Calculated properties

α-aluminum(III) oxide (space group R-3c, rhombohedral), zirconium-zinc pair (ZrAl–ZnAl), charge +1, spin 1/2, about C1 symmetry, nucleus: Al with 6 O at 1.85 to 1.96 Å, 1.93 Å from the atom with the most spin by HSE06 → quadrupole coupling eQVzz/h of ²⁷Al 4.06 MHz, field-gradient asymmetry η 0.75, net spin on the atom (in its Voronoi cell) -0.005 electrons, net s spin on the atom (in its PAW sphere) -0.002 electrons, net p spin on the atom (in its PAW sphere) -0.003 electrons, net d spin on the atom (in its PAW sphere) -0.001 electrons
wurtzite aluminium nitride, silicon-calcium pair (SiAl–CaAl), charge +1, spin 1/2, about C1 symmetry, nucleus: Al with 4 N at 1.86 to 1.90 Å, 1.9 Å from the atom with the most spin, the higher in isotropic coupling's size of 2 such by DD-PBE0 on HSE06 geometries → quadrupole coupling eQVzz/h of ²⁷Al 6.20 MHz, net spin on the atom (in its Voronoi cell) -0.005 electrons